First-principles data

interstitial boron (B) at the metastable coincident interface between N-terminated WC-type TaN(0001) and Al-terminated θ-CuAl2(001), most stable site, solute coverage 1 atom per 1.08 nm², 3:15 coincidence cell, 15° rotation, TaN strained 0.1% and -3.7% by r²SCAN (remark: an idealized interface, with no sites tried inside the TaN; the clean interface may be only metastable; a lower structure may exist) => Bader charge on the B solute atom -2.52 e